Co₁₁Eu₃C₄ (#191) was studied in PBE+U, where its net moment equals 0.73 μB/atom.
Within r²SCAN, CrPb₂Tl₂O₆ (#139) (at the lattice parameters of Tl₂Pb₂CuO₆) is found to have a net moment of 0.16 μB/atom.
Within r²SCAN, FeCa₃N₃ (#176) (+1% (0001) biaxial strain, out-of-plane dimension fixed) is found to have a net moment of 0.00 μB/atom.
MnCrS₂ (#123) was studied in GGA-PBE (remark: doubtful), where its net moment equals 0.06 μB/atom.
Cu3Au-type MnNi₃ was studied in GGA-PBEsol, where its net moment equals 1.15 μB/atom. Experiment gives it a saturation moment per atom of 1.02 μB (Cu3Au type (L1_2)).
ilmenite TiFeO3 (R-3) was studied in PW91, where its net moment equals 0.80 μB/atom.
FeCo4 (I4/mmm) (+1% uniaxial strain along [100]) was studied in GGA-PBE, where its net moment equals 1.78 μB/atom. Measurements on unstrained Fe0.2Co0.8 (alloy) find a saturation moment per atom of 1.95 μB.
Within PBE+U, Zn4InFeO7 (P63/mmc) is found to have a net moment of 0.38 μB/atom.
Within r²SCAN, V₆LiO₁₅F (#38) is found to have a net moment of 0.00 μB/atom.
VZr₂HfN₄ (#25) (uniaxially strained by -2.4% along [010]) was studied in GGA-PBE, where its net moment equals 0.17 μB/atom.
Within GGA-PBE, VFeSr₂O₆ (#123) is found to have a net moment of 0.30 μB/atom.
Within SCAN, TiTaN2O (Fmmm) is found to have a net moment of 0.20 μB/atom.
Within GGA-PBEsol, Li3V3NbO8 (C2/m) (-3% biaxial strain in the (001) plane) is found to have a net moment of 0.09 μB/atom.
Within BLYP, VZnSrO₄ (#107) is found to have a net moment of 0.11 μB/atom.
Cu₂NiCo (#99) was studied in GGA-PBE, where its net moment equals 0.52 μB/atom.
FeTlCs₂F₆ (#225) (shear strain of +3.38% between the [110] and [001] directions) was studied in GGA-PBE, where its net moment equals 0.50 μB/atom.